Computed values

[r2SCAN meta-GGA] skutterudite CoSb₃, neutral cobalt monovacancy (V_Co), 32-atom cell, Sb-rich growth conditions (remark: doubtful): formation energy = 1.53 eV